Computed values

| compound | system | functional | remark | length of the newly formed C-Si bond in the product [Å] | product-state bond length of the newly formed Si–Si bond [Å] |
|---|---|---|---|---|---|
| otherwise uncovered (2×1) Si(001) with SB steps in the rebonded configuration | reaction SiH2CH3* → SiH2* + CH3* (decomposition of an adsorbed fragment; the group's CH3 moves to a surface Si atom that is two bonds from its site, and its Si atom bonds to a surface Si atom that is bonded to its site) at two neighbouring rebonded atoms at a step's foot (Si-SiH2CH3 and Si-H), 4.73 nm² supercell | r2SCAN+rVV10 | a bare dimer is flat rather than buckled in some state; the steps were kept buckled, though a level form with spins is lower in some methods | 1.88 | 2.35 |